Computed values

Q: What does HSE06 give for Au substituting for Al in AlN (F-43m) (1 in 16)?
A: The theoretical widest gap in the density of states around E_F is 2.775 eV, the theoretical energy gap between occupied and unoccupied states is 0.216 eV, the total spin moment m_s of the cell is 2 μB and the highest spin moment of any atom is 0.511 μB.
In experiments on undoped AlN (zincblende, F-43m), the band gap is 5.4 eV (indirect).

Task: estimate the HISS result for Au substituting for Bi (site 2 of 2) in rhombohedral BaBiO3 (R-3) (1 in 6) (remark: doubtful).
Answer: theoretical widest gap in the density of states around E_F 1.456 eV

Task: estimate the HSE06+D3(BJ) result for the point defect As_P in AuPSe₄ (P1̄, no. 2) (1/6 substitution).
Answer: theoretical widest gap in the density of states around E_F 1.525 eV and theoretical energy gap between occupied and unoccupied states 1.525 eV

Q: What does HSE06 give for the point defect Va_Hf⁰ in HfGe₃O₈ (P2/m, no. 10) (48-atom simulation cell)?
A: The theoretical widest gap in the density of states around E_F is 1.843 eV, the theoretical energy gap between occupied and unoccupied states is 0.312 eV, the total spin moment m_s of the cell is 4 μB and the highest spin moment of any atom is 0.816 μB.

Task: estimate the HSE06 result for the point defect Va_Cd⁰ in a sheet of CdI₂ (36-atom simulation cell).
Answer: theoretical widest gap in the density of states around E_F 3.155 eV, total spin moment m_s of the cell 2 μB and highest spin moment of any atom 0.187 μB

Task: estimate the DD-r2SCANH result for CsCuZrSe3 (Cmcm).
Answer: theoretical widest gap in the density of states around E_F 1.204 eV and theoretical energy gap between occupied and unoccupied states 1.204 eV

Task: estimate the r²SCAN result for SnGe₂Si₄ (R3m, no. 160).
Answer: theoretical widest gap in the density of states around E_F 0.328 eV and theoretical energy gap between occupied and unoccupied states 0.328 eV

Task: estimate the B3PW91 result for the point defect S_O in delafossite CuInO₂ (R3̄m, no. 166) (1/14 substitution).
Answer: theoretical widest gap in the density of states around E_F 2.102 eV and theoretical energy gap between occupied and unoccupied states 2.102 eV